Calculated properties

- IrAgCu2Al4 in P3m1, No. 156: HISS+SOC theoretical band gap E_g 0.00 eV
- Mg3ZnSe4 in Amm2, +2% biaxial strain in the (010) plane, other dimensions held: r²SCAN mean nearest-neighbor separation 2.549 Å, minimum first-shell distance around Se 2.519 Å, longest Se bond length in the first coordination shell 2.651 Å
- Sn2GeSTe2 in P3m1: r²SCAN reciprocal of the direction-averaged inverse hole effective mass 0.273 m₀
- Tl2Ga3P3S3 in Pm, No. 6, in the unit cell of Tl2In3P3S3: r²SCAN (remark: without LO-TO splitting) highest-frequency Γ mode without LO–TO splitting 360 cm⁻¹
- BaZr2As2 in I4/mmm: PBEsol bulk modulus K 51 GPa
- Cs2TeCl4Br2 in I4/mmm, No. 139: r²SCAN (remark: without LO-TO splitting) highest-frequency Γ mode without LO–TO splitting 264 cm⁻¹
- SnZnSe2 in Pmmn, No. 59: optPBE-vdW volume 27.7 A^3/atom
- cubic ZrC, under uniaxial strain of +1% in the [111] direction: HSE06 theoretical band gap E_g 0.00 eV